| Compound | Case | Theory | Remark | Segregation energy from its most stable form, which pushes one Co off its site into an interstice, in bulk CoSi2 (negative if bound) (most stable site) [eV] |
|---|---|---|---|---|
| interstitial C at the coincidence interface of Si-terminated CoSi2(111) with two sheets of graphene | solute coverage of one atom per 1.10 nm², surface unit cells matched 3:7, relative rotation 10.9°, 0.1% and 0.1% strain on graphene | rev-vdW-DF2 | not checked against measurements; an idealized interface, with no sites tried inside the graphene; it's nearly two separate defects in one place | -0.91 |